aluminum nitride (AlN), Vac(N)–B(Al), charge 0, spin 1/2, about Cs symmetry, nucleus: Al with 3 N at 1.89 to 1.90 Å, 3.36 Å from the atom with the most spin; DD-PBE0 on HSE06 geometries; e²qQ/h of ²⁷Al: 8.69 MHz; Voronoi spin population of the atom: 0.054 electrons